{"formula": "Ga₄Pb₄GeS₁₂", "sg": "#114", "xc": "r2SCAN", "bandgap pressure coefficient αP [meV/GPa]": -72.0, "computed derivative of the band gap with respect to ln V [eV]": 2.03, "computed aV (lowest direct gap) [eV]": 2.48, "modulus of hydrostatic compression [GPa]": 28.3}
{"formula": "Y₅TeSe₅", "sg": "#12", "xc": "r2SCAN+rVV10", "electric field gradient Vzz at Te [×10²¹ V/m²]": 1.96, "Te quadrupolar asymmetry parameter ηQ": 0.98}
{"formula": "hafnium zirconium oxide (HfZrO₄)", "sg": "#109", "xc": "r2SCAN", "bandgap pressure coefficient αP [meV/GPa]": 1.5, "computed derivative of the band gap with respect to ln V [eV]": -0.28, "computed aV (lowest direct gap) [eV]": -0.85, "modulus of hydrostatic compression [GPa]": 188}
{"formula": "Cu2AsPO7", "sg": "Cm", "xc": "r2SCAN+U", "per-atom electron population of the occupied P(3p) states": 1.1, "P 3p-band center vs. VBM (occupied states) [eV]": -5.32, "per-atom electron population of the occupied O(2p) states": 5.1, "O 2p-band center vs. VBM (occupied states) [eV]": -2.97}
{"formula": "CaPtInSn intermetallic", "sg": "#12", "xc": "r2SCAN", "spectral reflectance R(λ) at 450 nm [%]": 55, "spectral reflectance R(λ) at 550 nm [%]": 50, "spectral reflectance R(λ) at 633 nm [%]": 51, "spectral reflectance R(λ) at 650 nm [%]": 51}
{"formula": "V₃MoCr₂ intermetallic", "sg": "#123", "xc": "r2SCAN", "logarithmic volume derivative of the magnetic moment": 4.87, "modulus of hydrostatic compression [GPa]": 152}
{"formula": "Rb₃IO₄", "sg": "#44", "xc": "r2SCAN", "average atomic basin volume of rubidium from Bader analysis [Å^3]": 27.0, "average atomic basin volume of iodine from Bader analysis [Å^3]": 21.4, "average atomic basin volume of oxygen from Bader analysis [Å^3]": 18.0}
{"formula": "Ti₆RuRh₅ intermetallic", "sg": "#71", "xc": "r2SCAN", "remark": "elastically unstable", "single-crystal elastic constant C44 [GPa]": 57.3, "single-crystal elastic constant C55 [GPa]": -6.7, "single-crystal elastic constant C66 [GPa]": 64.0}